r²SCAN+rVV10 run on orthorhombic Ba2GeSe4 (#40) finished: maximum phonon frequency = 285 cm^-1, highest longitudinal-optic mode frequency at the Brillouin zone centre = 285 cm^-1, first moment of the normalized phonon density of states = 125 cm^-1, Debye temperature ΘD based on the mean phonon frequency ⟨ω⟩ = 240 K, largest phonon DOS gap = 57 cm^-1, zero-point energy correction = 23.3 meV per atom
r2SCAN run on cubic VMn (#221) finished: maximum phonon frequency = 306 cm^-1, first moment of the normalized phonon density of states = 221 cm^-1, Debye temperature ΘD based on the mean phonon frequency ⟨ω⟩ = 423 K, largest phonon DOS gap = 0 cm^-1, zero-point energy correction = 41.0 meV per atom, specific heat at constant volume at 298 K = 0.427 J g⁻¹ K⁻¹
r2SCAN run on 2H delafossite silver indium oxide finished: maximum phonon frequency = 648 cm^-1, first moment of the normalized phonon density of states = 288 cm^-1, Debye temperature ΘD based on the mean phonon frequency ⟨ω⟩ = 552 K, largest phonon DOS gap = 49 cm^-1, zero-point energy correction = 53.5 meV per atom, specific heat at constant volume at 298 K = 0.322 J g⁻¹ K⁻¹
r2SCAN run on tetragonal Li2EuGeS4 (#121) finished: maximum phonon frequency = 444 cm^-1, highest longitudinal-optic mode frequency at the Brillouin zone centre = 444 cm^-1, first moment of the normalized phonon density of states = 231 cm^-1, Debye temperature ΘD based on the mean phonon frequency ⟨ω⟩ = 442 K, largest phonon DOS gap = 72 cm^-1, zero-point energy correction = 42.9 meV per atom